Calculations on Mn₂C [Pnnm] with r²SCAN+DMFT at 600 K with a fixed double counting, paramagnetic yield a DMFT bandgap Eg in the PM phase of 0.0 eV, a maximum DMFT instantaneous local moment √⟨m_z²⟩ of 2.54 Bohr magnetons and a largest PM-state long-lived site magnetic moment along one axis calculated with DMFT of 1.70 Bohr magnetons.
Calculations on Co₇Si [Fm-3m] with PBEsol+DMFT at 600 K with a fixed double counting, paramagnetic yield a DMFT bandgap Eg in the PM phase of 0.0 eV, a DMFT mass renormalization of 1.88, a γ_DMFT per f.u. of 69.5 mJ/(mol K²), an equal-time local moment from DMFT of 1.62 Bohr magnetons and a long-time local moment from DMFT of 0.72 Bohr magnetons.
Calculations on SnInV₆ [Pm-3] (double counting: fixed, bands: pbesol, kelvin: 600) with PBEsol+DMFT at 600 K with a fixed double counting, paramagnetic yield a DMFT bandgap Eg in the PM phase of 0.0 eV, a DMFT mass renormalization of 1.43, a γ_DMFT per f.u. of 60.0 mJ/(mol K²), a largest PM-state long-lived site magnetic moment along one axis calculated with DMFT of 0.47 Bohr magnetons and a maximum DMFT instantaneous local moment √⟨m_z²⟩ of 1.96 Bohr magnetons.
Calculations on VSi₂N₄ [P6₃/mmc] (double counting: following, bands: r2scan, kelvin: 600) with r²SCAN+DMFT at 600 K, paramagnetic yield a DMFT bandgap Eg in the PM phase of 0.0 eV, a largest PM-state long-lived site magnetic moment along one axis calculated with DMFT of 0.50 Bohr magnetons and a maximum DMFT instantaneous local moment √⟨m_z²⟩ of 1.67 Bohr magnetons.
With r²SCAN+DMFT at 600 K with a fixed double counting, paramagnetic, we obtain for Ti3Mn4Al [P4/mmm] (double counting: fixed, bands: r2scan, kelvin: 600) a DMFT bandgap Eg in the PM phase of 0.0 eV, a largest PM-state long-lived site magnetic moment along one axis calculated with DMFT of 1.00 Bohr magnetons and a maximum DMFT instantaneous local moment √⟨m_z²⟩ of 2.14 Bohr magnetons.
Calculations on FeNiSi [Pnma] (double counting: fixed, bands: r2scan, kelvin: 600) with r²SCAN+DMFT at 600 K with a fixed double counting, paramagnetic yield a DMFT bandgap Eg in the PM phase of 0.0 eV, a largest PM-state long-lived site magnetic moment along one axis calculated with DMFT of 0.72 Bohr magnetons and a maximum DMFT instantaneous local moment √⟨m_z²⟩ of 1.82 Bohr magnetons.
Calculations on Mn₂Ti₃H₂ [I4/mmm] (double counting: fixed, bands: r2scan, kelvin: 600) with r²SCAN+DMFT at 600 K with a fixed double counting, paramagnetic yield a DMFT bandgap Eg in the PM phase of 0.0 eV, a DMFT mass renormalization of 1.26, a γ_DMFT per f.u. of 15.6 mJ/(mol K²), a largest PM-state long-lived site magnetic moment along one axis calculated with DMFT of 0.29 Bohr magnetons and a maximum DMFT instantaneous local moment √⟨m_z²⟩ of 1.81 Bohr magnetons.
With r²SCAN+DMFT at 600 K, paramagnetic, we obtain for Sr7LaSc2V6O24 [C2/m] (double counting: following, bands: r2scan, kelvin: 600) a DMFT bandgap Eg in the PM phase of 0.0 eV, a largest PM-state long-lived site magnetic moment along one axis calculated with DMFT of 1.02 Bohr magnetons and a maximum DMFT instantaneous local moment √⟨m_z²⟩ of 1.65 Bohr magnetons.
With r²SCAN+DMFT at 600 K, paramagnetic, we obtain for monoclinic MoO₂ [P2₁/c] (double counting: following, bands: r2scan, kelvin: 600) a DMFT bandgap Eg in the PM phase of 0.0 eV, a DMFT mass renormalization of 1.17, a γ_DMFT per f.u. of 1.4 mJ/(mol K²), a largest PM-state long-lived site magnetic moment along one axis calculated with DMFT of 0.09 Bohr magnetons and a maximum DMFT instantaneous local moment √⟨m_z²⟩ of 1.60 Bohr magnetons.
With PBEsol+DMFT at 600 K with a fixed double counting, paramagnetic, we obtain for NiFe₂Y₅ [P3m1] (double counting: fixed, bands: pbesol, kelvin: 600) a DMFT bandgap Eg in the PM phase of 0.0 eV, a DMFT mass renormalization of 1.40, a γ_DMFT per f.u. of 47.6 mJ/(mol K²), a largest PM-state long-lived site magnetic moment along one axis calculated with DMFT of 0.80 Bohr magnetons and a maximum DMFT instantaneous local moment √⟨m_z²⟩ of 1.91 Bohr magnetons.
With r²SCAN+DMFT at 600 K with a fixed double counting, paramagnetic, we obtain for HfFeP [Pnma] (double counting: fixed, bands: r2scan, kelvin: 600) a DMFT bandgap Eg in the PM phase of 0.0 eV, a DMFT mass renormalization of 1.30, a γ_DMFT per f.u. of 6.6 mJ/(mol K²), a largest PM-state long-lived site magnetic moment along one axis calculated with DMFT of 0.20 Bohr magnetons and a maximum DMFT instantaneous local moment √⟨m_z²⟩ of 1.67 Bohr magnetons.
Calculations on Ti2MnC2H [P4/nmm] (double counting: fixed, bands: r2scan, kelvin: 600) with r²SCAN+DMFT at 600 K with a fixed double counting, paramagnetic yield a DMFT bandgap Eg in the PM phase of 0.0 eV, a largest PM-state long-lived site magnetic moment along one axis calculated with DMFT of 2.43 Bohr magnetons and a maximum DMFT instantaneous local moment √⟨m_z²⟩ of 2.95 Bohr magnetons.